Computed values

Crystal, Case, Functional, Remark, Result
"OH/NH-terminated β-Si₃N₄(0001) (6.0 OH/nm², 6.0 NH/nm²)", "etch step (*N)2(*NH)SiF + HF(g) → (*N)2SiF2···*NH2 (HF adding across the Si-N back bond (to *NH), with a neighbouring group of the surface as the proton's relay), 1.50 nm² slab model", transition-state theory on RPBE//r2SCAN+rVV10, "r2SCAN+rVV10 missed its lab check on barriers; the surface is metastable, as it has a lower form", log10 of the rate constant in s⁻¹ for reaction from the adsorbed state at 25 °C -11.6; log10 of the rate constant in s⁻¹ for reaction from the adsorbed state at 250 °C -1.5
a-SiO₂ surface with an areal OH density of 4.1 × 10¹⁴ cm⁻², "reaction O-SiH2Me* + H2O → O-SiHMe(OH)* + H2 (co-reactant's ligand exchange; following O-H* + SiH3Me → O-SiH2Me* + H2; the grafted Si is bonded to one O of the surface), lateral cell size 1.45 nm²", transition-state theory on HSE06-D3(BJ)//r2SCAN+rVV10, r2SCAN+rVV10 missed its lab check on barriers; one patch of a glass that a learned potential made, log10 of the rate constant (s⁻¹) for reaction from the adsorbed state at 300 °C 0.3; log10 of the rate constant (s⁻¹) for reaction from the adsorbed state at 400 °C 1.8